Calculated properties

An In atom (bonded to 5 O; 3.71 Å from the defect) at interstitial H (charge -1; as a hydroxyl; nearest metals Zn at 2.5 Å, In at 2.6 Å, In at 2.6 Å, Ga at 2.7 Å and Zn at 2.9 Å) in a-InGaZnO (In:Ga:Zn = 5:1:6) was studied in HSE06 on r2SCAN geometries (remark: such values missed their lab check, which had only other elements; a learned potential made the glass; it may ionize in a larger cell; metals trap two of the electrons, and in HSE06 such forms are almost never as stable as charge +1; the sign means little, as η is near 1), where its quadrupole coupling C_Q of ¹¹⁵In equals -168 MHz. An In atom (bonded to 5 O; 2.16 Å from the defect) at an O vacancy (charge 0; the missing O was bonded to 4 In; nearest metals In at 1.7 Å, In at 2.2 Å, In at 2.3 Å, In at 2.6 Å and Zn at 3.1 Å) in amorphous In-Zn oxide (In:Zn = 1:1) was studied in r2SCAN meta-GGA (remark: such values missed their lab check, which had only other elements; a learned potential made the glass; includes a lasting rearrangement of the glass; the sign means little, as η is near 1), where its quadrupole coupling C_Q of ¹¹⁵In equals -120 MHz and its field-gradient asymmetry η equals 0.94. Within HSE06 on r2SCAN geometries, an In atom (bonded to 5 O at 2.01 to 2.31 Å) in a-InGaZnO (In:Ga:Zn = 2:2:1) (pristine structure from quench run 4) (remark: such values missed their lab check, which had only other elements; a learned potential made the glass) is found to have a quadrupole coupling C_Q of ¹¹⁵In of -377 MHz. Within r2SCAN with semicore states, an In atom (bonded to 5 O at 2.00 to 2.24 Å) in a-InGaZnO (In:Ga:Zn = 10:1:1) (pristine structure from quench run 1) (remark: such values missed their lab check, which had only other elements; a learned potential made the glass) is found to have a quadrupole coupling C_Q of ¹¹⁵In of 224 MHz. Within LAK on r2SCAN geometries, an In atom (neighbours O at 2.15, 2.16, 2.20, 2.26 and 2.27 Å; H at 1.78 Å; nearest metal Ga at 3.13 Å; 1.78 Å from the defect) at interstitial H (charge -1; as H on metal; nearest metals In at 1.8 Å, Zn at 1.8 Å, In at 2.8 Å, Zn at 2.8 Å and Zn at 3.0 Å) in amorphous In-Ga-Zn oxide (In:Ga:Zn = 3:1:2) (remark: such values missed their lab check, which had only other elements; a learned potential made the glass; usually not the lowest form at this charge; includes a lasting rearrangement of the glass) is found to have a quadrupole coupling C_Q of ¹¹⁵In of -268 MHz and a field-gradient asymmetry η of 0.46. Within HSE06 on r2SCAN geometries, an In atom (bonded to 5 O; 3.85 Å from the defect) at an O vacancy holding two H (charge +2; as one H on metal and a hydroxyl; the missing O was bonded to 2 In and 2 Zn; nearest metals Zn at 1.9 Å, Zn at 2.0 Å, In at 2.3 Å, In at 2.7 Å and Ga at 3.5 Å) in reduced-density amorphous InGaZnO₄ (ρ = 5.24 g cm⁻³) (remark: such values missed their lab check, which had only other elements; a learned potential made the glass; the sign means little, as η is near 1) is found to have a quadrupole coupling C_Q of ¹¹⁵In of 257 MHz. An In atom (bonded to 6 O; 3.24 Å from the defect) at an O vacancy holding one H (charge +1; as H on metal; the missing O was bonded to 3 In; nearest metals In at 2.0 Å, In at 2.1 Å, In at 2.8 Å, In at 3.3 Å and In at 3.7 Å) in amorphous indium-zinc oxide (2:1 In:Zn) was studied in r2SCAN meta-GGA (remark: such values missed their lab check, which had only other elements; a learned potential made the glass), where its quadrupole coupling C_Q of ¹¹⁵In equals -174 MHz and its field-gradient asymmetry η equals 0.37. An In atom (bonded to 5 O and 1 H; to 6 O without the defect; 2.12 Å from the defect) at an O vacancy holding one H (charge +1; as H on metal; the missing O was bonded to 2 In and 2 Zn; nearest metals Zn at 2.0 Å, In at 2.2 Å, In at 2.2 Å, Zn at 2.5 Å and Zn at 3.5 Å) in amorphous In-Ga-Zn oxide (In:Ga:Zn = 2:1:1) was studied in r2SCAN meta-GGA (remark: such values missed their lab check, which had only other elements; a learned potential made the glass), where its quadrupole coupling C_Q of ¹¹⁵In equals -104 MHz and its field-gradient asymmetry η equals 0.16. Within HSE06 on r2SCAN geometries, an In atom (bonded to 5 O; 3.14 Å from the defect) at an O vacancy holding one H (charge +1; as H on metal; the missing O was bonded to 1 In, 1 Ga and 1 Zn; nearest metals In at 1.8 Å, Zn at 2.5 Å, Ga at 2.6 Å, In at 3.2 Å and Zn at 3.4 Å) in a-InGaZnO (In:Ga:Zn = 1:1:4) (remark: such values missed their lab check, which had only other elements; a learned potential made the glass) is found to have a quadrupole coupling C_Q of ¹¹⁵In of 260 MHz. Within HSE06 on r2SCAN geometries, an In atom (bonded to 6 O; 3.55 Å from the defect) at an O vacancy holding one H (charge -1; as H on metal; the missing O was bonded to 3 In; nearest metals In at 1.8 Å, In at 1.9 Å, In at 2.2 Å, In at 3.5 Å and In at 3.5 Å) in amorphous In2O3 (remark: such values missed their lab check, which had only other elements; a learned potential made the glass; it may ionize in a larger cell; metals trap two of the electrons, and in HSE06 such forms are almost never as stable as charge +1) is found to have a quadrupole coupling C_Q of ¹¹⁵In of 211 MHz. An In atom (bonded to 5 O; 3.78 Å from the defect) at interstitial H (charge -1; as H on metal; nearest metals In at 1.9 Å, In at 2.1 Å, Ga at 2.2 Å, Zn at 3.0 Å and Zn at 3.1 Å) in amorphous In-Ga-Zn oxide (In:Ga:Zn = 5:1:3) was studied in LAK on r2SCAN geometries (remark: such values missed their lab check, which had only other elements; a learned potential made the glass; usually not the lowest form at this charge), where its quadrupole coupling C_Q of ¹¹⁵In equals 225 MHz. Within r2SCAN meta-GGA, an In atom (bonded to 5 O at 2.08 to 2.21 Å) in amorphous indium-gallium oxide (2:1 In:Ga) (pristine structure from quench run 1) (remark: such values missed their lab check, which had only other elements; a learned potential made the glass) is found to have a quadrupole coupling C_Q of ¹¹⁵In of 230 MHz and a field-gradient asymmetry η of 0.64. An In atom (bonded to 6 O; 3.09 Å from the defect) at interstitial H (charge -1; as H on metal; nearest metals Zn at 1.7 Å, In at 1.8 Å, In at 2.4 Å, In at 3.1 Å and Zn at 3.6 Å) in amorphous In-Ga-Zn oxide (In:Ga:Zn = 2:1:2) was studied in HSE06 on r2SCAN geometries (remark: such values missed their lab check, which had only other elements; a learned potential made the glass; usually not the lowest form at this charge; the sign means little, as η is near 1), where its quadrupole coupling C_Q of ¹¹⁵In equals 102 MHz. An In atom (neighbours O at 2.12, 2.14, 2.15 and 2.15 Å; H at 1.81 Å; nearest metal In at 3.17 Å; 1.81 Å from the defect) at interstitial H (charge -1; as H on metal; nearest metals In at 1.8 Å, In at 2.0 Å, In at 2.4 Å, In at 3.2 Å and In at 3.6 Å) in a-InGaZnO (In:Ga:Zn = 4:1:1) was studied in LAK on r2SCAN geometries (remark: such values missed their lab check, which had only other elements; a learned potential made the glass; the structure isn't a minimum in HSE06; usually not the lowest form at this charge; includes a lasting rearrangement of the glass; the sign means little, as η is near 1), where its quadrupole coupling C_Q of ¹¹⁵In equals 260 MHz and its field-gradient asymmetry η equals 0.98. An In atom (bonded to 5 O; 3.21 Å from the defect) at interstitial H (charge -1; as H on metal; nearest metals Zn at 1.7 Å, In at 2.0 Å, Ga at 2.5 Å, Zn at 3.0 Å and In at 3.1 Å) in a-InGaZnO (In:Ga:Zn = 4:2:3) was studied in HSE06 on r2SCAN geometries (remark: such values missed their lab check, which had only other elements; a learned potential made the glass; usually not the lowest form at this charge; includes a lasting rearrangement of the glass), where its quadrupole coupling C_Q of ¹¹⁵In equals 284 MHz. An In atom (bonded to 6 O; 2.54 Å from the defect) (the higher in coupling of 2 such) at interstitial H (charge +1; as a hydroxyl; nearest metals Zn at 2.2 Å, In at 2.5 Å, In at 2.5 Å, Zn at 2.7 Å and In at 2.8 Å) in amorphous indium-zinc oxide (5:1 In:Zn) was studied in HSE06 on r2SCAN geometries (remark: such values missed their lab check, which had only other elements; a learned potential made the glass), where its quadrupole coupling C_Q of ¹¹⁵In equals 176 MHz. An In atom (bonded to 5 O; to 6 O without the defect; 3.95 Å from the defect) at interstitial H (charge -1; as a hydroxyl; nearest metals In at 2.7 Å, In at 2.8 Å, In at 2.9 Å, In at 3.0 Å and Zn at 3.1 Å) in a-InGaZnO (In:Ga:Zn = 3:1:1) was studied in HSE06 on r2SCAN geometries (remark: such values missed their lab check, which had only other elements; a learned potential made the glass; metals trap two of the electrons, and in HSE06 such forms are almost never as stable as charge +1; includes a lasting rearrangement of the glass), where its quadrupole coupling C_Q of ¹¹⁵In equals 167 MHz. An In atom (bonded to 6 O at 2.11 to 2.23 Å) in a-InGaZnO (In:Ga:Zn = 3:2:1) (pristine structure from quench run 2) was studied in r2SCAN meta-GGA (remark: such values missed their lab check, which had only other elements; a learned potential made the glass), where its quadrupole coupling C_Q of ¹¹⁵In equals -121 MHz and its field-gradient asymmetry η equals 0.67. An In atom (neighbours O at 2.05, 2.10, 2.11, 2.11 and 2.18 Å; nearest metal In at 3.20 Å; 2.25 Å from the defect) at an O vacancy (charge +2; the missing O was bonded to 1 In and 2 Ga; nearest metals Ga at 2.0 Å, Ga at 2.1 Å, In at 2.2 Å, Ga at 3.2 Å and In at 3.2 Å) in amorphous In-Ga oxide (In:Ga = 3:1) was studied in HSE06 on r2SCAN geometries (remark: such values missed their lab check, which had only other elements; a learned potential made the glass), where its quadrupole coupling C_Q of ¹¹⁵In equals 190 MHz and its field-gradient asymmetry η equals 0.45. Within HSE06 on r2SCAN geometries, an In atom (bonded to 5 O at 2.03 to 2.25 Å) in amorphous In-Ga-Zn oxide (In:Ga:Zn = 1:3:2) (defect-free, quenched sample 5) (remark: such values missed their lab check, which had only other elements; a learned potential made the glass) is found to have a quadrupole coupling C_Q of ¹¹⁵In of -194 MHz. An In atom (bonded to 5 O; 2.97 Å from the defect) at interstitial H (charge +1; as a hydroxyl; nearest metals Ga at 2.4 Å, In at 2.6 Å, Ga at 2.9 Å, In at 3.0 Å and In at 3.2 Å) in amorphous indium-gallium oxide (1:1 In:Ga) was studied in LAK on r2SCAN geometries (remark: such values missed their lab check, which had only other elements; a learned potential made the glass), where its quadrupole coupling C_Q of ¹¹⁵In equals 238 MHz. An In atom (bonded to 4 O; 3.82 Å from the defect) at an O vacancy (charge +2; the missing O was bonded to 2 Ga and 1 Zn; nearest metals Ga at 2.1 Å, Zn at 2.4 Å, Zn at 3.1 Å, Ga at 3.2 Å and Zn at 3.5 Å) in amorphous In-Ga-Zn oxide (In:Ga:Zn = 1:1:2) was studied in r2SCAN meta-GGA (remark: such values missed their lab check, which had only other elements; a learned potential made the glass), where its quadrupole coupling C_Q of ¹¹⁵In equals -141 MHz and its field-gradient asymmetry η equals 0.73. Within HSE06 on r2SCAN geometries, an In atom (bonded to 5 O; to 6 O without the defect; 2.17 Å from the defect) at an O vacancy (charge +2; the missing O was bonded to 3 In and 1 Zn; nearest metals In at 2.0 Å, In at 2.2 Å, In at 2.6 Å, Zn at 2.8 Å and Zn at 2.9 Å) in amorphous In-Zn oxide (In:Zn = 1:3) (remark: such values missed their lab check, which had only other elements; a learned potential made the glass; includes a lasting rearrangement of the glass) is found to have a quadrupole coupling C_Q of ¹¹⁵In of 161 MHz. Within LAK on r2SCAN geometries, an In atom (bonded to 5 O; 3.84 Å from the defect) at an O vacancy holding one H (charge +1; as H on metal; the missing O was bonded to 1 Ga and 3 Zn; nearest metals Ga at 1.7 Å, Zn at 2.1 Å, Zn at 2.4 Å, Zn at 2.8 Å and Zn at 3.3 Å) in a-InGaZnO (In:Ga:Zn = 1:3:6) (remark: such values missed their lab check, which had only other elements; a learned potential made the glass; the sign means little, as η is near 1) is found to have a quadrupole coupling C_Q of ¹¹⁵In of 174 MHz.